| formula | space group | case | functional | calculated band-gap energy [eV] |
|---|---|---|---|---|
| IrRhCo2 | I-4m2 | (100) surface, 3.6 Å film | HSEsol | 0.00 |
| Ag3Al | P-6m2, hexagonal | - | HSE06 | 0.00 |
| (001) MgScPt surface | Pnma, orthorhombic | thickness t = 16.5 Å | HSE06 | 0.00 |
| Ba2RhNi2 | R-3m, rhombohedral | - | GGA-PBEsol | 0.00 |